DFT results

At the PBEsol level, Mg6Rh2Pt (P-3m1) shows a density of states within about 0.2 eV of the Fermi energy of 0.295 states/eV per atom.

According to rVV10, hexagonal Sb2Te ([11-20], [1-100] shear strain component = +3%) has a density of states within about 0.2 eV of the Fermi energy of 0.073 states/eV per atom, a ΔE vs. the undeformed cell of 2.503 meV/atom and a shear stress of 0.751 GPa.